Calculated properties

| Crystal | Space group | Case | Functional | Result |
|---|---|---|---|---|
| W3Ta | Immm | ε_biax = -1.5% in the (100) plane | r²SCAN | longest W–X distance (X = first-shell neighbor) 2.780 Å; strain perpendicular to the (100) plane 1.165 % |
| Pt4Ru4Mo4W3Ta | Immm | ε_biax = -4.5% in the (001) plane | r²SCAN | longest W–X distance (X = first-shell neighbor) 2.788 Å; strain perpendicular to the (001) plane 4.317 % |
| WMo3Zr2O16 | P1 | ε_biax = +1% in the (001) plane | r²SCAN | longest W–X distance (X = first-shell neighbor) 2.059 Å; strain perpendicular to the (001) plane -0.704 % |
| ordered W1.5Mo0.5Si | Fmm2 | +1% uniaxial deformation along [100] | r²SCAN | longest W–X distance (X = first-shell neighbor) 3.172 Å; average lateral strain -0.276 % |